First-principles data

Crystal & Space group & System & Theory & Remark & Result \\
\hline
monoclinic ordered In0.5Ga0.5SeI & Cm, No. 8 & (010) biaxial strain, ε∥ = +1.5%, ε⊥ = 0 & r2SCAN+D3(BJ) & - & mean nearest-neighbour (NN) spacing 2.547 angstrom; shortest bond length from In to its first coordination sphere 2.623 angstrom; maximum distance from In to its first-shell neighbors 2.690 angstrom \\
rhombohedral ordered In0.25Al0.75As0.25Sb0.75 & R3m, No. 160 & - & DFT (PBEsol) & - & ΔHf -0.14 eV atom⁻¹ \\
orthorhombic VCr3W2 & Amm2, No. 38 & - & SevenNet-0 (machine-learned potential) & - & modulus of rigidity (Hill average) 16.30 GPa; Hill-averaged Young's modulus 47.81 GPa; maximum phonon frequency at Γ (simulation cell) 227.6 cm-1; formation energy referenced to the I4/mmm phases of V2W and Cr2W -19.97 meV per atom; ν_VRH 0.466; vL (polycrystal) 4.676 km s⁻¹ \\
TaPt6Si4 & P-6m2 & - & mBEEF & - & computed energy gap 0.00 eV \\
rhombohedral ordered Ba0.5Sr0.5Te & R3m, No. 160 & - & PET-MAD-S 1.6 (machine-learned potential) & - & θD from the mean sound velocity 181.5 K \\
orthorhombic V5Pd & Cmmm, No. 65 & -1.5% [001] uniaxial strain & SevenNet-l3i5 (machine-learned potential) & - & wavenumber of the lowest-lying optical phonon at the Brillouin zone centre (negative if imaginary) -61.21 cm-1 \\
monoclinic ordered Ta0.5Nb0.5PtAu4 & C2/m, No. 12 & - & PET-OMat-S (machine-learned potential) & - & modulus of rigidity (Hill average) 25.19 GPa; Hill-averaged Young's modulus 71.86 GPa; ν_VRH 0.426; vL (polycrystal) 3.327 km s⁻¹; vt (polycrystal) 1.191 km s⁻¹; θD from the mean sound velocity 155.3 K \\
tetragonal NaCuC2 & P4/mmm, No. 123 & - & PET-MAD-S 1.6 (machine-learned potential) & - & bulk elastic modulus 46 GPa \\
SrFeCoSi2 & I-4m2 & +2.25% biaxial strain in the (001) plane & DFT (r2SCAN) & - & unit cell dimension a 4.065 angstrom; lattice parameter c 10.37 angstrom; mass density 5.011 g/cm^3; mean nearest-neighbour (NN) spacing 2.469 angstrom; shortest bond length from Co to its first coordination sphere 2.265 angstrom; maximum distance from Co to its first-shell neighbors 2.265 angstrom \\
rhombohedral WSTe & R3m, No. 160 & +1% biaxial strain parallel to (0001) & r2SCAN+rVV10 & - & E_strained − E_unstrained 2.851 meV per atom; mean biaxial stress (tension positive) 2.116 GPa \\
cubic MgTiCuZn & F-43m, No. 216 & 20 GPa & DFT-LDA & - & N(E) within ~0.2 eV of EF 0.467 states/eV per atom; avg. Fermi velocity vF 4.504 10⁵ m/s \\
rhombohedral ordered MgS0.8Se0.2 & R3m, No. 160 & - & hybrid DFT (HSE06) & - & computed minimum vertical band gap 3.750 eV \\
Ba3Mg3Sb2AsH3 & R3 & - & LDA+SOC & - & orientationally averaged effective hole mass (harmonic average) 0.464 m_0 \\
tetragonal ZrNi2Si2 & I4/mmm, No. 139 & -0.75% biaxial strain parallel to (110) & HSE12s & - & N(E) within ~0.2 eV of EF 0.332 states/eV per atom; E_strained − E_unstrained 1.560 meV per atom; mean biaxial stress (tension positive) -2.485 GPa \\
monoclinic HgZn2S3 & C2, No. 5 & - & DFT (PBEsol) & - & CBM effective mass 0.19 m_0 \\
rhombohedral Sr2PtAl & R3m, No. 160 & uniaxially strained by +2% along [11-20], zero transverse strain & MACE-MPA-0 (machine-learned potential) & - & E_strained − E_unstrained 1.945 meV per atom; uniaxial stress (tension positive) 0.909 GPa \\
rhombohedral Al6GaP3As4 & R3m, No. 160 & - & PET-OMat-S (machine-learned potential) & - & mean atomic volume 22.4 Å³/atom \\
tetragonal YMn2Ga2C & P4/mmm, No. 123 & -2% [100] uniaxial strain & DFT (r2SCAN) & - & magnetic moment per atom 0.88 μB per atom \\
tetragonal ZrTaRu2 & P4/mmm, No. 123 & - & hybrid DFT (HSE06) & doubtful: it includes the strain energy of another functional's geometry & ΔHf -0.67 eV atom⁻¹ \\
alpha-NbPd3 & - & strained +5.4% in shear between [110] and [001] & hybrid DFT (HSE06) & - & wavenumber of the lowest-lying optical phonon at the Brillouin zone centre (negative if imaginary) 130.2 cm-1 \\
hexagonal Sc2Si & P-62m, No. 189 & - & OFR2 & - & mean atomic volume 19.9 Å³/atom \\
1T-HfSe2 & P-3m1 & +1.6% uniaxial strain along [1-100] & rVV10 & - & E_strained − E_unstrained 2.111 meV per atom; uniaxial stress (tension positive) 1.636 GPa \\
trigonal C2NbMo3 & P-3m1, No. 164 & - & DFT (r2SCAN) & - & ΔHf -0.26 eV atom⁻¹ \\
rhombohedral ordered Mg0.5Cd0.5Se & R3m, No. 160 & - & MACE-MPA-0 (machine-learned potential) & - & mean atomic volume 28.7 Å³/atom \\